Simulation summary

In5Ga3TeSe7 [P3m1], neutral Te-on-Ga antisite (site 2 of 3), 48-atom cell, from the pure elements by HSE06+D3(BJ) (remark: doubtful: it includes the strain energy of another functional's geometry) -> formation energy 2.57 eV
Cu₆NiRh [No. 123], silver-for-copper substitution (next to 8 Cu and 4 Rh), 1/24 substitution by HSE06 -> substitution energy 0.63 eV